First-principles data

We ran HSE06 on r2SCAN geometries on an O atom (bonded to 1 In and 2 Ga; 3.15 Å from the defect) at an O vacancy (charge +2; the missing O was bonded to 1 In, 1 Ga and 1 Zn; nearest metals In at 2.2 Å, Zn at 2.2 Å, Ga at 2.8 Å, Zn at 3.1 Å and In at 3.5 Å) in InGaZnO4 (amorphous, low density, 5.24 g/cm³) (remark: such values missed their lab check; a learned potential made the glass; includes a lasting rearrangement of the glass) and found that its quadrupole coupling C_Q of ¹⁷O is 6.73 MHz.